DFT results

compound, space group, method, density [g/cm3], signed distance to the hull of all other phases (positive above) [meV per atom], cohesive energy [eV atom⁻¹]
TiLiNaSe3, Cm, r2SCAN, 3.97, 28, 3.82